Simulation summary

1. gas-phase dissociation PO(OMe) → P(OMe) + O: CCSD(T)//ωB97X-D3(BJ) (remark: not checked against measurements) bond dissociation energy D_0 7.12 eV
2. gaseous Hf(NMe2)3(NEtMe), name: tris(dimethylamido)(ethylmethylamido)hafnium: ωB97M-V//ωB97X-D3(BJ) (remark: the ion is at best metastable) Hf 5d weight in the excess-electron MO of the relaxed anion 54 %, Hf 6s weight in the excess-electron MO of the relaxed anion 22 %, N 2p weight in the excess-electron MO of the relaxed anion 4 %, residual weight of the relaxed anion's extra-electron orbital after projecting out the occupied free-atom shells 11 %, RMS radius of the excess-electron orbital in the relaxed anion 2.2 Å
3. Nb in place of one Ru atom 1.3 Å below the Al-terminated RuAl(100) surface: rev-vdW-DF2 Nb height above the topmost atoms of the clean surface -1.47 Å, Nb offset from the lattice site 0.21 Å, distance between Nb and the closest Ru atom 2.53 Å, distance between Nb and the closest Al atom 2.70 Å, Bader charge on Nb 0.44 e, maximum host-atom displacement 0.30 Å
4. the gas-phase dissociative ionization e⁻ + GaMe(vinyl) → GaMe + C2H3⁺ + 2 e⁻: CCSD(T)//ωB97X-D3(BJ) (remark: not checked against measurements) 0 K thermochemical threshold energy 10.36 eV
5. O vacancy with added F near the amorphous HfO<sub>2</sub>/amorphous InGaZnO<sub>4</sub> interface, z = 1.9 Å into amorphous HfO<sub>2</sub>, with z = 0 at interface 1: r²SCAN (remark: one site in one model; includes a wider rearrangement of the stack; a lower structure may be missing; not checked against measurements) passivation energy with respect to molecular F<sub>2</sub> for E<sub>F</sub> at midgap of amorphous InGaZnO<sub>4</sub> (exothermic < 0) -2.78 eV, passivation reaction energy with HF as source and 1/2 H<sub>2</sub> as by-product, E<sub>F</sub> at mid-gap of amorphous InGaZnO<sub>4</sub> (negative if exothermic) 0.04 eV
6. B:Hf<sub>0.5</sub>Zr<sub>0.5</sub>O<sub>2</sub> in the antipolar Pbca phase, 12.5 cation% B, with compensating V_O on 3.12% of O sites, zero external stress, random alloy modelled by one Hf<sub>14</sub>Zr<sub>14</sub>B<sub>4</sub>O<sub>62</sub> SQS: r2SCAN+rVV10 (remark: not checked against measurements) ΔE relative to the polar Pca2_1 phase -9.1 meV per formula unit
7. a Si dangling bond (backed by three O) with added F near the interface of SiO2 on Si(001) (model 4), 3.3 Å into the amorphous SiO2 from interface 1: r²SCAN (remark: one site in one model; the site was built around H, so may be tight; a lower structure may be missing; not checked against measurements) binding energy with respect to atomic F (positive = exothermic binding), q = 0 → 0 7.05 eV, energy gained on binding a free fluorine atom when the Fermi level lies at the conduction band minimum of silicon 7.05 eV
8. Σ19 (331)[1-10] symmetric tilt grain boundary in diamond-cubic Si: r²SCAN (remark: from thin grains and few k-points, so it can be tenths of an eV off) theoretical E<sub>gap</sub> 0.81 eV
9. reaction Ni(iPr-amd)2* → Ni(CH3CH(CH3)NC(CH3)NC(CH3)CH3)(iPr-amd)* + H* on Ni-terminated δ-Ni2Si(100) (axes b < a < c), iPr-amd: N,N'-diisopropylacetamidinate: harmonic transition-state theory on optB88-vdW//rev-vdW-DF2 (remark: the same calculation in rev-vdW-DF2 missed its lab check on barriers; the barrier may be too low, as DFT didn't follow the whole path) log10 of the rate constant of the forward reaction in s⁻¹ at 200 °C 3.7, log10 of the rate constant of the forward reaction in s⁻¹ at 300 °C 5.2, log10 of the rate constant of the forward reaction in s⁻¹ at 400 °C 6.3, base-10 logarithm of the per-site reverse rate constant in s⁻¹ at 300 °C and unit coverages -0.4, log10 of the reactive sticking probability at 300 °C 0.0
10. gas-phase reaction Rh(EtCp)(chd) → Rh(EtCp) + chd, chd: 1,3-cyclohexadiene: a collision-limit estimate on ωB97M-V//PBE0-D3(BJ) with Lindemann falloff (remark: not checked against measurements; unsure, as CCSD(T) disagrees; the products need a change of spin) log10 of the upper limit to the rate constant in s⁻¹ at 300 °C in 100 Pa of N<sub>2</sub> -7.1
11. amorphous InGaZnO4, Zn atom (bonded to 4 O; 3.11 Å from the defect) at an O vacancy (charge +2; the missing O was bonded to 2 In, 1 Ga and 1 Zn; nearest metals Zn at 2.5 Å, In at 2.5 Å, Ga at 2.7 Å, In at 2.8 Å and Zn at 3.1 Å): r²SCAN (remark: not checked against measurements; a learned potential made the glass; without the cell's charged background, about 0.2 eV higher per unit of positive charge; with the core hole its sign may differ) Zn 1s binding energy shift in the initial-state approximation, relative to the Zn mean in the pristine film -0.41 eV, Zn 1s BE shift (initial state only, same atom, defective minus pristine) -0.19 eV
12. Σ7 (321)[-111] symmetric tilt grain boundary in fcc Rh: LAK + Landauer transport (remark: the same calculation in r2SCAN missed its lab check) specific resistance 0.495 fΩ m², electron reflection coefficient R (mean) 53.5 %, ballistic Landauer conductance per unit area 1.081 ×10¹⁵ S/m²
13. α-cristobalite SiO<sub>2</sub>(101) with 4.9 single Si-OH groups per nm², etch step (*NH)3SiF + CH3F(g) → (*NH)2SiF2 + *NH(CH3) (CH3F breaking the Si-N back bond; NH in place of three of the site's O neighbours), A = 1.63 nm² per surface cell: r2SCAN+rVV10 r(Si–F) for the newly formed bond, product 1.61 Å, r(N–C) for the newly formed bond, product 1.49 Å
14. Cl + Lu system (two neutral atoms in free space), lowest state found, referenced to the free atoms: scalar-relativistic r2SCAN (remark: not checked against measurements) interatomic potential at 1.3 Å 34.64 eV, interatomic potential at 1.4 Å 21.53 eV, interatomic potential at 1.5 Å 12.57 eV, interatomic potential at 1.6 Å 6.351 eV, interatomic potential at 1.8 Å -0.925 eV, interatomic potential at 2 Å -4.188 eV
15. ethylenediamine-assisted hydrolysis of the Si–N bond in the silicon nitride cluster model SiF<sub>3</sub>-N(SiH<sub>3</sub>)<sub>2</sub> in aqueous solution, 3 added explicit waters, c(etchant) = 1 mol/L, associative path instead of the lowest path located: PBE0-D3(BJ)/SMD//B3LYP-D4 (remark: this method missed its lab check; ωB97M-V's Si-N barriers are far below those from measured etch rates) Gibbs free energy of activation ΔG‡ at 25 °C for the greatest climb from the reactants or any previously reached minimum 43.7 kJ mol⁻¹
16. hexagonal pentatitanium trisilicide: r2SCAN+rVV10//rev-vdW-DF2 (remark: not checked against measurements) temperature-dependent free energy of formation evaluated at 200 °C in the harmonic approximation -0.813 eV atom⁻¹, temperature-dependent free energy of formation evaluated at 300 °C in the harmonic approximation -0.809 eV atom⁻¹, temperature-dependent free energy of formation evaluated at 400 °C in the harmonic approximation -0.805 eV atom⁻¹
17. antipolar orthorhombic (Pbca) Hf0.5Zr0.5O2 with Ca on 3.12% of the cation sites and compensating vacancies on 1.56% of the O sites, clamped to the polar phase's (001) plane at +3% biaxial strain, in its own lowest orientation, one quasi-random Zr16Hf15CaO63 cell: r2SCAN+rVV10 (remark: not checked against measurements) energy relative to the polar o-phase (Pca2_1) film -34.0 meV per formula unit
18. Ru(0001) (clean surface), reaction Ru(EtCp)2 → C14H17Ru* + H* (by C-H scission; Ru(EtCp)2 = bis(ethylcyclopentadienyl)ruthenium) at a full inhibitor layer of hexanethiol (bound by HexSH → C6H13S* + ½ H2; 5.7 per nm²), less one molecule per cell,, 1.57 nm² supercell, gas pressure 10 Pa: transition-state theory on optB88-vdW//r2SCAN+rVV10 (remark: not checked against measurements; with estimated vibrations) k<sub>B</sub> T² d ln k/dT for the reaction from the adsorbed state at 250 °C 1.49 eV, log10(k/s⁻¹) from the adsorbed state at 250 °C -1.5, log10 of the backward rate constant (s⁻¹) at 250 °C 5.7, log10 of the fraction of impinging molecules that react at 250 °C -13.6
19. amorphous sp²-BN, one Ar atom, at the bottleneck of one cell, in a ring of 8 B and 8 N atoms, centered 2.03 Å from the nearest atom of the unperturbed glass, shortest contact Ar–B 2.45 Å: PBE0-D3(BJ) on r2SCAN+rVV10 geometries (remark: not checked against measurements; the glass is a bond-switching model) permeation barrier (highest point on the lowest-barrier path through the glass, relative to the free gas) 1.99 eV, energy barrier for diffusion along the easiest path through the glass (highest point minus lowest-energy site) 1.84 eV
20. aqueous conversion of [Fe(C3H5NO2S)(H2O)3]⁺ (octahedral, sextet, ligand bound by 1 amine N, 1 carboxyl O and 1 thiol S) to [Fe(C3H6NO2S)(OH)(H2O)2]⁺ (trigonal bipyramidal, sextet, ligand bound by 1 carboxyl O and 1 thiol S, protonated at amine N), balanced by liquid water; ligand, in any protonation state: L-cysteinate: ωB97M-V/SMD//B3LYP-D4 with no outer waters (remark: not checked against measurements; a ligand is largely a radical, so the oxidation state is only formal) standard ΔG at 25 °C 21.8 kJ mol⁻¹
21. gas-phase reaction e + RhF<sub>2</sub> → RhF + F⁺ + 2e: CCSD(T)//ωB97X-D3(BJ) (remark: not checked against measurements) 0 K thermochemical threshold energy 21.81 eV
22. 4H-SiC(000-1), with one H on each top C atom: r2SCAN+rVV10 (remark: a thin slab's edges, which may be those of its other face) energy of the top of the valence band relative to the vacuum level -4.08 eV
23. aqueous cleavage of the Si-H bond of Si(OSiH3)3-H (a cluster model of silicon's native oxide) by water (helped by H3PO4), explicit solvation by 3 further H2O, 1 mol dm⁻³ etchant, by an associative mechanism: B3LYP-D4/C-PCM (remark: this method missed its lab check) ΔG at 25 °C from the lower to the upper of the two points defining the ωB97M-V barrier 121.5 kJ mol⁻¹
24. NbBr<sub>5</sub> + SiH<sub>3</sub>N(CH<sub>3</sub>)<sub>2</sub> → Nb(N(CH<sub>3</sub>)<sub>2</sub>)Br<sub>4</sub> + SiH<sub>3</sub>Br (ligand exchange, gas phase): ωB97X-D3(BJ) r(Nb–Br) of the reacting bond in the first reactant 2.45 Å, Mayer bond order of the first reactant's reacting niobium–bromine bond 1.16, first reactant's Hirshfeld charge on niobium 0.61 e, d(Si–N) of the reacting bond in the second reactant 1.72 Å, Si-N Mayer BO (reacting bond, reactant 2) 1.11, charge on the silicon centre in the second reactant by Hirshfeld partitioning 0.34 e
25. gaseous MoCl3Br⁺, doublet, cation of: bromotrichloromolybdenum: ωB97X-D3(BJ) Mo–Cl distance (center to ligand) 2.155 Å, Mo–Br interatomic distance 2.291 Å, smallest bromine–molybdenum–chlorine angle 107 deg, widest angle at molybdenum between Mo–Br and Mo–Cl bonds 111 deg, smallest Cl–Mo–Cl bond angle 107 deg, largest Cl–Mo–Cl bond angle 114 deg
26. atomic F adsorbate on the Si termination of IrSi(011) (b < a < c): optB88-vdW//rev-vdW-DF2 (remark: the same calculation in rev-vdW-DF2 missed its lab check on binding energies) harmonic Gibbs free energy of adsorption at 10 Pa and 200 °C -4.45 eV, harmonic Gibbs free energy of adsorption at 10 Pa and 300 °C -4.24 eV, harmonic Gibbs free energy of adsorption at 10 Pa and 400 °C -4.04 eV
27. polar orthorhombic (Pca21) ZrO2 with Ti on 6.25% of the cation sites, (111) film at -1% biaxial strain, one quasi-random Zr30Ti2O64 cell: r2SCAN+rVV10 average AIM (Bader) charge of Ti 2.35 e, average AIM (Bader) charge of Zr 2.69 e, average AIM (Bader) charge of O -1.33 e
28. gaseous GaH3(AsH3)⁺, doublet, cation of: (arsine)trihydridogallium: ωB97X-D3(BJ) highest spin population (Hirshfeld) on one monatomic H ligand of the Ga center 0.31, Hirshfeld spin population on the arsine ligand 0.02
29. the reaction SiClI3* → SiClI2* + I* on Co/Si-terminated CoSi(100): r2SCAN+rVV10//rev-vdW-DF2 (remark: the same calculation in rev-vdW-DF2 missed its lab check; the slab's lower magnetic state isn't used) E<sub>TS</sub> − E(gas-phase reactant) -3.03 eV
30. In-Ga-Zn oxide (amorphous, 1:2:1 metal atomic ratio), O atom (bonded to 2 In and 1 Zn at 1.91 to 2.09 Å), sample 4, generated by quenching, no defect introduced: r2SCAN with semicore states (remark: such values missed their lab check; a learned potential made the glass) NQCC C_Q for ¹⁷O 5.80 MHz
31. the gas-phase dissociation MnO(OH)2⁻ → Mn(OH)2 + O⁻: ωB97M-V//ωB97X-D3(BJ) (remark: not checked against measurements; the double hybrid and the other functionals disagree) dissociation energy at 0 K 3.77 eV
32. Al<sub>2</sub>O<sub>3</sub>/Al<sub>0.25</sub>Ga<sub>0.75</sub>N(0001) stack, Al atom (bonded to 2 O at 1.78 to 1.87 Å and 2 N at 1.79 to 1.85 Å; 1.7 Å from the defect's centre; 0.7 Å into the amorphous Al2O3 from the interface at the N face (000-1) of Al0.25Ga0.75N) at an O vacancy (charge 0; 1.1 Å into the amorphous Al2O3 from the interface at the N face (000-1) of Al0.25Ga0.75N) in a stack: r2SCAN ΔSCF on HSE06 geometries (remark: atoms' shifts narrowly missed their lab check; one small model of the interface; the glass has partly ordered; atoms move off their sites; the frozen core made Al's shifts 12% off in test molecules) Al 2p binding energy shift with respect to the same atom without the defect -0.89 eV